First-principles data

Formula & Space group & System & Theory & Remark & Result \\
\hline
Zn4SSe2Te & C2/m, monoclinic & - & HISS & - & average volume per atom 19.7 A^3/atom \\
TaZr3C & Pm-3m, cubic & on the lattice of Ti3TaC & DFT (r2SCAN) & - & D(E) averaged from about 0.2 eV below to about 0.2 eV above EF 0.646 states/eV per atom \\
Ba7CaO8 & P-6m2 & - & rigid-ion Morse (force field) & - & elastic-constant Debye temperature TD 257.2 K \\
GaNaGeSeS3 & P1, triclinic & - & PET-OMat-S+D3(BJ) (machine-learned potential) & - & formation energy from the elements -0.74 eV per atom \\
Ni6Ru3WMo2 & C2/m, monoclinic & -3.6% biaxial strain in the (001) plane & vdW-DF2 & - & average volume per atom 13.1 A^3/atom \\
Lu4O & Pm-3m, cubic & - & PET-OMAD-S (machine-learned potential) & - & average volume per atom 20.9 A^3/atom \\
MoZrN & P4/nmm, tetragonal & -1% uniaxial strain along [110] & DFT (r2SCAN) & - & average volume per atom 13.4 A^3/atom \\
CaSrNI & P-3m1, trigonal & -0.5% biaxial strain in the (0001) plane & PBE0+SOC & - & calculated Eg 3.71 eV \\
Ce2N2Te & P-3m1, trigonal & - & DFT (r2SCAN) & - & average volume per atom 20.4 A^3/atom \\
RhTiSi & P6_3/mmc, hexagonal & - & OFR2 & - & D(E) averaged from about 0.2 eV below to about 0.2 eV above EF 0.645 states/eV per atom \\
MgZn2S3 & P63mc & - & DFT (r2SCAN) & without LO-TO splitting & top zone-centre optical mode 416 cm⁻¹ \\
LaCl2I & R-3m & - & r2SCAN+D3(BJ) & - & ρ 4.519 g/cm³; mean nearest-neighbour distance 3.037 angstrom; lattice parameter a 4.953 angstrom; c 34.95 angstrom; mean distance between the Cl site and its first-shell neighbors 3.100 angstrom \\
KGeP & P3m1, trigonal & - & DFT (r2SCAN) & - & hole effective mass mh* harmonically averaged over directions 0.412 m_e \\
ZrSnI6 & R-3, rhombohedral & - & hybrid DFT (HSE06) & - & calculated Eg 1.73 eV \\
Rh2Al3 & I4/mmm & - & mBEEF & - & D(E) averaged from about 0.4 eV below to about 0.4 eV above EF 0.461 states/eV per atom \\
LaCa2S3 & P-3m1, trigonal & - & DFT-PBEsol & - & D(E) averaged from about 0.2 eV below to about 0.2 eV above EF 0.271 states/eV per atom; shear modulus (VRH average) 42.25 GPa; modulus of elasticity (Hill average) 105.2 GPa; elastic constant C11 121.0 GPa; elastic constant C12 35.51 GPa; elastic constant C13 49.19 GPa \\
Cd4ZnSTe4 & R3m & - & Stillinger-Weber (force field) & - & shear modulus (VRH average) 22.48 GPa; modulus of elasticity (Hill average) 58.32 GPa; elastic constant C11 82.00 GPa; elastic constant C12 33.65 GPa; elastic constant C13 29.85 GPa; elastic constant C33 81.43 GPa \\
VTi2Si2 & P4/mbm, tetragonal & - & SevenNet-0 (machine-learned potential) & - & average volume per atom 14.6 A^3/atom \\
Zn2CdS3 & P6_3mc, hexagonal & - & DFT (LDA) & - & formation energy from the elements -0.82 eV per atom \\
Li5NI2 & Immm, orthorhombic & - & PET-OMAD-S (machine-learned potential) & without LO-TO splitting & top zone-centre optical mode 604 cm⁻¹ \\
ZnPt2ScLa & I-4m2, tetragonal & - & PET-OMAD-S (machine-learned potential) & - & bulk elastic modulus 104 GPa \\
AuLu2LiO2Te2 & P-4m2, tetragonal & - & DFT (r2SCAN) & - & calculated Eg 0.70 eV \\
Al3LaMg4 & P4/mmm, tetragonal & - & DFT-PBEsol & - & lowest zone-center optical phonon frequency (negative if imaginary) 86.19 cm⁻¹; basal-plane ρe-ph at 300 K 11.36 μΩ cm; phonon-limited resistivity along the c axis at 300 K 26.00 μΩ cm; EPC constant λ 0.237; 300 K electron mean free path 14.68 nm \\
Lu2OSeF2 & R-3m, rhombohedral & +2% biaxial strain in the (11-20) plane & hybrid DFT (HSE06) & - & calculated minimum vertical band gap 3.545 eV \\
Ni2Sr2Si5Ge & Amm2, orthorhombic & - & BEEF-vdW & - & D(E) averaged from about 0.2 eV below to about 0.2 eV above EF 0.332 states/eV per atom \\
YLiCl4 & C2/m, monoclinic & +2% uniaxial strain along [010] & DD-r2SCANH+SOC & - & calculated minimum vertical band gap 7.340 eV \\
ZnCdMg2Te4 & Cm, monoclinic & +1.5% uniaxial strain along [010], other dimensions held & DFT (r2SCAN) & - & mean nearest-neighbour distance 2.744 angstrom; minimum distance from Te to its nearest neighbors 2.680 angstrom; longest Te–neighbour distance in the first coordination sphere 2.849 angstrom \\
CoRhW2 & I4/mmm, tetragonal & - & DFT-PBEsol & - & elastic constant C13 207.3 GPa; elastic constant C33 512.2 GPa; elastic constant C44 189.2 GPa; Drude ħω_p (rms average over x, y and z) 6.693 eV; in-plane Drude plasma frequency 6.941 eV; ωp ∥ c 6.167 eV \\
TlHPbF6 & P1, triclinic & - & TM & - & calculated minimum vertical band gap 2.004 eV \\
YFe2GeSi & I4mm & +0.75% biaxial strain in the (001) plane & MACE-MPA-0 (machine-learned potential) & - & average volume per atom 15.6 A^3/atom \\
SnGeS4 & P2_1, monoclinic & - & rev-vdW-DF2 & - & average volume per atom 26.5 A^3/atom \\
PbHgAg2S2Te2 & Fmm2, orthorhombic & - & hybrid DFT (HSE06) & - & formation energy from the elements -0.16 eV per atom \\